{"compound": "the transition state of the gas-phase ligand exchange Ru(acac)2(CO)2 + Al(CH3)2Cl → Ru(acac)Cl(CO)2 + Al(acac)(CH3)2", "system": "singlet path, step 2 of 2; acac: acetylacetonate", "method": "ωB97X-D3(BJ)", "Ru-O internuclear distance for the bond broken in going from reactants to products [Å]": 2.10, "Ru–O Mayer BO (bond cleaved in the reaction)": 0.33, "Al-Cl internuclear distance for the bond broken in going from reactants to products [Å]": 2.39, "Al–Cl Mayer BO (bond cleaved in the reaction)": 0.51, "Ru–Cl separation for the bond created by the reaction [Å]": 2.40, "MBO(Ru–Cl) for the bond formed during the reaction": 0.63}